Simulation summary

methylated a-SiO₂ slab modeling SiOCH, bearing 2.8 Si-CH₃ groups and 1.4 OH groups per nm², (1-ethyl-1,4-cyclohexadiene)(ethylbenzene)ruthenium adsorbed, lateral cell area 1.45 nm², under 10 Pa of gas
functional: transition-state theory on HSE06-D3(BJ)//r2SCAN+rVV10
remark: not checked against measurements; one patch of a glass that a learned potential made; the slab may have a lower form
log10 θ_eq of the intact molecule at 250 °C, neglecting reactions: -5.8